Simulation summary

1. gas-phase dissociation SiH3(vinyl) → SiH3 + C2H3: PBE0-D3(BJ)//ωB97X-D3(BJ) (remark: not checked against measurements) bond dissociation energy at 0 K 3.94 eV
2. bare TiSi2 (C54) (001), reaction butanal → C4H7O* + H* (by C-H scission), simulation cell cross-section 1.57 nm²: r2SCAN+rVV10 (remark: this method missed its lab check on barriers; other bonds change too; the slab has a lower form) transition-state energy (relative to the separated reactants) -1.64 eV